compound, space group, case, functional, remark, result
InGaAsSb, P3m1, "(11-20) surface, 6.6 Å film", DFT (PBEsol), doubtful: it includes the strain energy of another functional's geometry, surface energy γ 0.52 J m⁻²
Sn4S3Se, "Pm, #6", -, rev-vdW-DF2, -, cell volume per atom 25.4 Å3/atom
Pd4Se4TeS3, "P1, #1", -, DFT (PBEsol), -, formation energy from the elements -0.28 eV per atom
GaAl4Sb5, "R3m, #160", "(11-20) slab, film thickness 6.5 Å", DFT-LDA, doubtful, work function 4.89 eV
RhPtCo3Al10, "Pm, #6", "neutral Co-site vacancy (next to 8 Al, 1 Co and 1 Rh), 30 atoms per supercell, pure elements as reference", DFT (PBE), doubtful: it includes the strain energy of another functional's geometry, formation enthalpy 1.74 eV
CuAl5, "Cmmm, #65", "(100) slab, film thickness 3.9 Å", EAM (force field), -, surface energy γ 1.05 J m⁻²
Nb2TaCN2, "I4mm, #107", "(110) slab, film thickness 6.6 Å", r2SCAN meta-GGA, -, surface energy γ 1.55 J m⁻²
Ti2PtNiSi2, "Pmc21, #26", "neutral antisite Ti on the Pt sublattice, 24 atoms per supercell, pure elements as reference", DFT (PBE), -, formation enthalpy 1.79 eV